First-principles data

| compound | system | theory | remark | theoretical dopant-induced band-gap change ΔEg between host-derived band edges [eV] |
|---|---|---|---|---|
| Si-doped GaAlAs2 (P-4m2, 1.4×10²¹ cm⁻³, 12.5% of Ga sites substituted) | ordered alloy, periodic array of neutral dopants, at the undoped r2SCAN lattice, no spin-orbit coupling | LAK on r2SCAN geometries | the same calculation in HSE06 missed its lab check | -0.110 |